HSE06 hybrid DFT gives Cs2CaTe2 in Ibam a calculated band-gap energy of 3.06 eV.
r2SCAN meta-GGA gives Fr2RbF3 in #71 a mean Bader atomic volume of francium of 39.6 Å^3, a mean Bader atomic volume of rubidium of 27.5 Å^3 and a mean Bader atomic volume of fluorine of 18.4 Å^3.
r2SCAN meta-GGA gives TiTaRhIr in #119 an electronic density of states N(EF) with SO coupling of 0.80 per eV per atom and a cohesive energy including spin-orbit coupling of 6.66 eV per atom.
r2SCAN meta-GGA gives CoFeRhSe4 in P4122 a mean net atomic charge of Co from Bader analysis of 0.62 e, a mean net atomic charge of Fe from Bader analysis of 0.89 e, a mean net atomic charge of Rh from Bader analysis of 0.36 e and a mean net atomic charge of Se from Bader analysis of -0.47 e.
r2SCAN meta-GGA gives HfNb2C2 in #71 an average interband contribution to Im(ε) in the 800–2500 nm range of 23.
r2SCAN+rVV10 gives Fr3CuCl5 in #140 a Vzz(Cu) of -19.2 ×10²¹ V/m², a quadrupole asymmetry parameter for copper of 0.00, a magnitude of the Cu quadrupole coupling constant of 102 MHz and a highest zero-field quadrupole resonance frequency of the Cu nuclei of 51.1 MHz.
r2SCAN meta-GGA gives Ta2MnNi9 in #123 a Ta–Ni nearest-neighbor distance of 2.50 Å, a nearest-neighbour Ni–Ni distance of 2.54 Å and a Mn–Ni nearest-neighbor distance of 2.55 Å.
r2SCAN+rVV10 predicts that the 119Sn Mössbauer spectrum of BiIn2SnSe4 in #10 has an isomer shift at Sn nuclei (CaSnO3 or SnO2 standard) of 3.54 mm/s, a tin quadrupole splitting Δ of -0.05 mm/s, a Vzz(Sn) of 0.61 ×10²¹ V/m² and a quadrupole asymmetry parameter for tin of 0.02.